First-principles data

[r2SCAN meta-GGA] silicon (Fd-3m), ordered alloy with Se substituting for 1 of 16 Si atoms, neutral Si₁₅Se supercell, space group F-43m, uniaxial tension along [111], all other stress components relaxed (remark: the structure may change to another form before the highest stress): true tensile stress at 4.4% strain = 5.01 GPa, true tensile stress at 4.7% strain = 5.44 GPa, true tensile stress at 5% strain = 5.91 GPa, true tensile stress at 7.5% strain = 9.24 GPa, true tensile stress at 10% strain = 12.1 GPa, true tensile stress at 12.5% strain = 14.4 GPa
[r2SCAN meta-GGA] aluminum nitride (P6₃mc), ordered alloy with Ge substituting for 1 of 8 Al atoms, wurtzite, charge-neutral Al₇GeN₈ supercell, space group P3m1, uniaxial tension along [0001], other stress components relaxed (remark: run without spin, though a magnetic state lies lower at the highest stress): true tensile stress at 1% strain = 2.62 GPa, true tensile stress at 2.5% strain = 6.69 GPa, true tensile stress at 5% strain = 13.6 GPa, true tensile stress at 7.5% strain = 20.3 GPa, true tensile stress at 10% strain = 26.2 GPa, true tensile stress at 12.5% strain = 30.6 GPa